| Crystal | Symmetry | System | Method | Remark | E_f − E_f,min for C sites, Sc-rich limit bounded by zero native defect formation energy [eV] | E_f − E_f,min for C sites, Si-rich limit bounded by zero native defect formation energy [eV] | Defect formation energy relative to the lowest-energy C site, with chemical potentials halfway between their extremes [eV] |
|---|---|---|---|---|---|---|---|
| ScSi | Cmcm | interstitial C next to a vacancy of Sc | DFT (r2SCAN) | not checked against measurements; only metastable, as the same atoms are lower as a pair | 6.12 | 1.14 | 2.93 |